Computed values

Compound; System; Method; Result
aqueous [Sr(C2H4NO2)(OH)(H2O)6]; "distorted dodecahedral, singlet, ligand bound by 1 carboxyl O; ligand, in any protonation state: glycinate"; B3LYP-D4/C-PCM with no outer waters; "O–H distance for the bond involving the most positive hydrogen atom 0.969 angstrom; ZPVE 585.4 kJ mol⁻¹; coordination number of strontium 8"
aqueous-phase [Ge(C₄H₄O₆)(H₂O)]; "distorted trigonal pyramidal, singlet, ligand bound by 1 alcohol O and 1 carboxyl O, protonated at alcohol O and carboxyl O; ligand, in any protonation state: L-tartrate"; B3LYP-D4/C-PCM with no outer waters; "O–H distance for the bond involving the most positive hydrogen atom 0.973 angstrom; ZPVE 309.4 kJ mol⁻¹; coordination number of germanium 3"